Task: estimate the r2SCAN result for In2GaAlP3As (Cm) (remark: doubtful: it includes the strain energy of another functional's geometry).
Answer: excess enthalpy over a mechanical mixture of R3m Ga$_{3}$AlP$_{3}$As and R3m In$_{3}$AlP$_{3}$As 23.68 meV per atom